DFT results

| crystal | space group | functional | C33 [GPa] | C44 [GPa] | orientationally averaged unscreened plasma frequency [eV] | in-plane Drude plasma frequency [eV] | c-axis Drude plasma frequency [eV] | direction-averaged ρλ [10⁻¹⁶ Ω m²] |
|---|---|---|---|---|---|---|---|---|
| hexagonal Zn₃Ru₂La | P6/mmm | GGA-PBEsol | 254.2 | 62.36 | 4.135 | 2.904 | 5.867 | 13.91 |